First-principles data

When a neutral Se vacancy (VSe) (site 7 of 7) in Ga4Al4TeSe7 (space group P3m1) (48-atom cell, from the pure elements) is calculated with r²SCAN+D3(BJ), the defect formation energy is 3.43 eV.

We ran BLYP on a neutral Si vacancy (next to 4 Mo, 5 Si and 1 W) in HfWMo2Si8 (space group Cmmm) (24-atom cell, from the pure elements) (remark: doubtful: it includes the strain energy of another functional's geometry) and found that its defect formation energy is 1.51 eV.

When a neutral H interstitial (H_i) in K2NaCdF6 (space group I4/m) (30-atom cell, from the pure elements) is calculated with OFR2 (remark: doubtful: it includes the strain energy of another functional's geometry), the defect formation energy is -3.12 eV.

When a neutral Se-on-Sn antisite in YSnSe2O (space group P4/nmm) (30-atom cell, from the pure elements) is calculated with PET-OMat-S (machine-learned potential) (remark: doubtful: it includes the strain energy of another functional's geometry), the defect formation energy is 1.21 eV.

When a neutral Al vacancy (VAl) (site 2 of 2) in Y9Al3N2 (space group P-3m1) (28-atom cell, from the pure elements) is calculated with PBEsol, the defect formation energy is 2.92 eV.

We ran r²SCAN on neutral antisite In on the Sb sublattice (InSb) (site 4 of 6) in In2GaSb3 (space group P3m1) (36-atom cell, from the pure elements) (remark: doubtful) and found that its defect formation energy is 1.45 eV.

We ran SOGGA on a neutral Sn vacancy (5-fold site) in Sr2Rh4Sn3Bi (space group P-4m2) (30-atom cell, from the pure elements) (remark: doubtful: it includes the strain energy of another functional's geometry) and found that its defect formation energy is 3.74 eV.

We ran PBEsol on a neutral Pd vacancy (site 5 of 5) in ZrPd14Bi (space group P4/mmm) (32-atom cell, from the pure elements) and found that its defect formation energy is 1.42 eV.

We ran optB86b-vdW on a neutral Hf vacancy (VHf) (site 6 of 6) in Hf6TiC5N2 (space group Cm) (42-atom cell, from the pure elements) (remark: doubtful: it includes the strain energy of another functional's geometry) and found that its defect formation energy is 6.82 eV.

We ran HSE06 on a neutral P vacancy (next to 4 Ga) in Ga3AlP3Sb (space group R3m) (32-atom cell, from the pure elements) (remark: doubtful: it includes the strain energy of another functional's geometry) and found that its defect formation energy is 2.95 eV.

When a neutral Rh vacancy in a sheet of RhTeCl (36-atom cell, from the pure elements) is calculated with r²SCAN, the defect formation energy is 2.03 eV.

We ran r²SCAN+SOC on a neutral Hf self-interstitial (Hf_i) in HfTi3N (space group Pmn21) (30-atom cell, from the pure elements) (remark: doubtful: it includes the strain energy of another functional's geometry) and found that its defect formation energy is 3.36 eV.

We ran PET-MAD-S 1.6 (machine-learned potential) on neutral antisite Al on the Mo sublattice (AlMo) in TiMoAl6 (space group P4/mmm) (32-atom cell, from the pure elements) and found that its defect formation energy is 1.83 eV.

We ran PBEsol on neutral antisite Au on the Pt sublattice (AuPt) in PtAu4 (space group I4/m) (30-atom cell, Pt-rich) and found that its defect formation energy is -0.19 eV.

We ran HSE06 on a neutral Bi vacancy (VBi) in Cu3BiS4 (space group I-42m) (32-atom cell, from the pure elements) (remark: doubtful: it includes the strain energy of another functional's geometry) and found that its defect formation energy is 3.83 eV.

When a neutral Zn vacancy (site 1 of 3) in SrMg2Zn9 (space group C2/m) (36-atom cell, from the pure elements) is calculated with PBEsol, the defect formation energy is 0.57 eV.

When a neutral Hf vacancy (site 1 of 4) in Hf6Zr2CN7 (space group Pmmm) (32-atom cell, from the pure elements) is calculated with AM05 (remark: doubtful: it includes the strain energy of another functional's geometry), the defect formation energy is 3.14 eV.

We ran r²SCAN on a neutral Se vacancy (site 2 of 2) in MgCd5Se2Te4 (space group P3m1) (36-atom cell, from the pure elements) and found that its defect formation energy is 3.17 eV.

When neutral antisite Cd on the Pb sublattice (CdPb) in PbCdSnS3 (space group P3m1) (24-atom cell, from the pure elements) is calculated with vdW-DF-C09 (remark: doubtful: it includes the strain energy of another functional's geometry), the defect formation energy is 0.28 eV.

When neutral antisite Ru on the Ge sublattice (RuGe) in YRu2GeC (space group Cmcm) (30-atom cell, from the pure elements) is calculated with r²SCAN, the defect formation energy is 1.33 eV.

We ran PBEsol+D3 on a neutral Xe interstitial in Cs2GeSe4 (space group P-1) (28-atom cell, from the pure elements) (remark: doubtful: it includes the strain energy of another functional's geometry) and found that its defect formation energy is 0.82 eV.

We ran r²SCAN+D3(BJ) on a neutral S vacancy (VS) (next to 2 Cd and 2 Hg) in CdHg2S3 (space group I-4m2) (30-atom cell, from the pure elements) (remark: doubtful: it includes the strain energy of another functional's geometry) and found that its defect formation energy is 2.14 eV.

When a neutral Ca-on-Ba antisite in BaCaCuBiO5 (space group P4mm) (36-atom cell, from the pure elements) is calculated with HSE06 (remark: doubtful: it includes the strain energy of another functional's geometry), the defect formation energy is 0.29 eV.

We ran HSE06 on a neutral W vacancy (VW) in Ta5W (space group Cmmm) (24-atom cell, Ta-rich) (remark: doubtful: it includes the strain energy of another functional's geometry) and found that its defect formation energy is 3.25 eV.